## MoTeSe (P-3m1), temperature: 900, bands: hse06, carriers: electrons, doping: 19
perturbation theory (r2SCAN) results
ε_inf specified in the AMSET settings: 14.4

## Mo2Si3 (I4/mmm)
GGA-PBEsol results
K0: 220 GPa

## NaSbTe2 (R-3m)
HSE06, on the structure from r2SCAN+rVV10, of the electrons alone, at long wavelengths results
optical birefringence from the HSE06 hybrid functional: 1.351
index of refraction calculated with HSE06: 3.749

## ErGa3(221) surface (Pm-3m)
r²SCAN results
work function: 3.85 eV

## PbGa2Te4 (I422)
r2SCAN+rVV10 results
calculated bandgap: 1.02 eV

## LiMg2Ga (Fm-3m), spin-orbit: if heavy
r²SCAN results
r2SCAN resistivity of a square wire of width 8 nm at 300 K, including any spin-orbit correction: 58.3 micro-ohm cm

## CsW(O2)F5 (C2)
r2SCAN+rVV10 results
magnetic moment per atom: 0.00 μB per atom

## Ta6Si5 (Ibam)
r²SCAN results
V/N: 15.5 Å³ per atom

## ZnHf2S4 (Fd-3m)
r²SCAN results
formation energy: -1.49 eV per atom

## HgB2Se2 (R-3m)
HSE results
electron Fermi-surface complexity factor calculated with the HSE06 hybrid functional: 10.7
smallest principal electron effective mass (HSE06): 0.06 m0
HSE06 electron effective mass along the heaviest direction: 0.55 m0
minimum vertical separation between the two lowest conduction bands near the CBM (HSE06): 1.39 eV
assured HSE06 conduction-band complexity factor: 10.7
assured conduction-band density of states effective mass at the HSE06 level: 0.40 m0

## TiV3Ge2Si6 (C222)
r²SCAN results
calculated bandgap: 0.00 eV

## MgZn2S3 (I-4m2)
r2SCAN+rVV10 results
K0: 74 GPa

## AgCu3O2 (I4_132), temperature: 300
r2SCAN+U results
largest principal value of the r2SCAN+U BTE lattice thermal conductivity tensor at 300 K: 1.54 W m⁻¹ K⁻¹
orientation-averaged κph at 300 K with all elements monoisotopic (Boltzmann transport, r2SCAN with a Hubbard U correction): 1.57 W m⁻¹ K⁻¹
Γ_4ph/Γ_total of heat-carrying phonons at 300 K (r2SCAN+U, BTE): 21.4 %
Λ50 (r2SCAN+U phonon BTE, 300 K): 3.8 nm
κL along a at 300 K (BTE, r2SCAN+U): 1.54 W m⁻¹ K⁻¹
b-axis lattice thermal conductivity κl at T = 300 K from Boltzmann transport theory at the r²SCAN+U level: 1.54 W m⁻¹ K⁻¹

## TlCuS (P4/nmm)
r2SCAN+rVV10 results
V/N: 20.5 Å³ per atom

## HoCo2B2 (I4/mmm)
r²SCAN results
electrical resistivity of a square nanowire 8 nm wide at 300 K (r2SCAN): 20.7 micro-ohm cm

## La8Al2W14O51 (P-3)
r²SCAN results
formation energy: -2.74 eV per atom

## NaMgB4 (P6/mmm)
r²SCAN results
V/N: 10.5 Å³ per atom

## SnGeS2 (Pmn2_1)
rev-vdW-DF2 results
V/N: 22.7 Å³ per atom

## MgAuAl(112) surface (P4/nmm)
r²SCAN results
γ_surf: 0.91 J/m^2

## Ga2Al3B3O12 (P2_1/c)
r²SCAN results
shear modulus G: 131 GPa
E: 328 GPa

## Ba3LaTi4O12 (Im-3m)
r²SCAN results
density: 6.16 g/cm3
energy relative to competing phases: -1 meV/atom
energy of cohesion: 6.60 eV per atom
density of states at the Fermi level: 0.23 per eV per atom

## Li3Cd (Pm-3m)
r²SCAN results
photon-energy span of the hyperbolic band: 0.00 eV
C*ab: 0.0
L*: 96
color coordinate a*: 0.00
color coordinate b*: 0.0
minimum plasma energy over polarizations: 6.80 eV

## half-Heusler HfNiSi, temperature: 300
r²SCAN results
phonon thermal conductivity along the c axis at 300 K from r2SCAN Boltzmann transport calculations: 29.96 W m⁻¹ K⁻¹

## CaGaB2O5(OH) (Pna2_1)
r²SCAN results
energy of the next band above the CBM at the same k-point, relative to the CBM: 0.98 eV
minimum splitting between the top two valence bands near the VBM: 0.00 eV
smallest principal effective mass of holes: 4.47 m0
splitting between the spin-up and spin-down valence band maxima: 0.00 eV
energy separation to the next band at the valence band maximum: 0.02 eV